First-principles data

Compound & Case & Functional & Remark & Mean reaction energy per molecule [eV] & Energy change on re-adsorption of the most loosely bound inhibitor molecule [eV] \\
\hline
clean molybdenum (110) surface & full inhibitor layer of acetic acid (bound by AcOH → C2H3O* + O* + ½ H2), 1.54 nm² cell, 3.9 molecules per nm² & RPBE//r2SCAN+rVV10 & r2SCAN+rVV10 missed its lab check on layers' densities and losses; the first product reacted further & -1.87 & -1.18 \\